Calculated properties

crystal & system & functional & remark & energy relative to the wurtzite phase [meV per formula unit] \\
\hline
cubic rocksalt (B1) GaN with 12.5% scandium substitution on the cation sublattice & 0 GPa, Ga₄₂Sc₆N₄₈ quasirandom supercell, single configuration & LDA & the same calculation in r2SCAN+rVV10 missed its lab check & 643.7 \\
zb-AlN:Ca,Zr with Ca on 4.17% and Zr on 4.17% of cation sites & 0 GPa, Al₄₄Ca₂Zr₂N₄₈ quasirandom supercell, single configuration & GGA-PBEsol & not checked against measurements & 67.8 \\
cubic rock salt Al₀.₈₃Sc₀.₁₇N:O (O on 12.5% of anion sites) with compensating cation vacancies on 4.17% of cation sites & 0 GPa, Al₃₈Sc₈N₄₂O₆ quasirandom supercell, single configuration & LDA & the same calculation in r2SCAN+rVV10 missed its lab check & 84.0 \\
layered hexagonal (held flat) AlN with Be on 12.5% of the cation sites and Si on 12.5% of the cation sites & stress-free, one quasi-random Al36Be6Si6N48 cell & r2SCAN+rVV10 & not checked against measurements & 270.6 \\